Calculated properties

Task: estimate the PBE result for Nb Σ3(111) GB + Ni.
Answer: energy change on solute segregation -1.10 eV per solute, embrittling potency of the solute -0.598 eV per solute, weakest-bound solute segregation energy -1.10 eV and grain boundary excess volume per unit area 0.440 Å

Q: What does PBE give for Ta Σ5(210) GB + Ni?
A: The energy change on solute segregation is -1.01 eV per solute, the embrittling potency of the solute is -0.182 eV per solute, the weakest-bound solute segregation energy is -1.01 eV and the grain boundary excess volume per unit area is 0.657 Å.

Task: estimate the PBE result for Co Σ5(310) GB + Hf.
Answer: energy change on solute segregation -1.51 eV per solute, weakest-bound solute segregation energy -1.51 eV and grain boundary excess volume per unit area 1.03 Å

Task: estimate the PBE result for V Σ3(111) GB + N.
Answer: energy change on solute segregation -0.428 eV per solute, embrittling potency of the solute -0.696 eV per solute, weakest-bound solute segregation energy -0.428 eV and grain boundary excess volume per unit area 0.158 Å